With sX-LDA, we obtain for Ge6SiO8 (F-43m) a theoretical energy gap of 2.97 eV.

Calculations on CsNa2As (Fm-3m) with DFT (PBEsol) yield an elastic constant C44 of 1.82 GPa and a Hill-averaged Poisson ratio of 0.388.